First-principles data

LaAg4Al (F-43m) by r²SCAN → formation energy -0.2 eV/atom
KLu(CO3)2 (C2/c) by r²SCAN → field gradient Vzz (K) 0.94 ×10²¹ V/m², field gradient's asymmetry (K) 0.30, quadrupole coupling size (K) 1.38 MHz, highest NQR line (K) 0.698 MHz, field gradient Vzz (Lu) -10.2 ×10²¹ V/m², field gradient's asymmetry (Lu) 0.85
ferric phosphate (FePO$_4$) (Pna2$_1$, no. 33) by r²SCAN+U → mean Bader basin volume (Fe) 9.9 Å³, mean Bader basin volume (P) 2.8 Å³, mean Bader basin volume (O) 18.9 Å³
BaAu$_2$Ga$_5$ (C2/m, no. 12) by r²SCAN → elastic constant (C46) -10.8 GPa
Zr$_2$CuZn$_3$ (Pmm2, no. 25) by r²SCAN → mean Bader charge (Zr) 1.42 e, mean Bader charge (Cu) -0.85 e, mean Bader charge (Zn) -0.66 e
Sc$_2$Pd$_2$Au (P4/mbm, no. 127) by r²SCAN → formation energy -0.8 eV/atom
NbFeCo (Imma, no. 74) by r²SCAN → formation energy -0.1 eV/atom
Re$_3$Fe$_2$ (P4$_1$32, no. 213) by r²SCAN → states at the Fermi level per eV per atom of its element (Re 5d) 0.71, states at the Fermi level per eV per atom of its element (Fe 3d) 0.80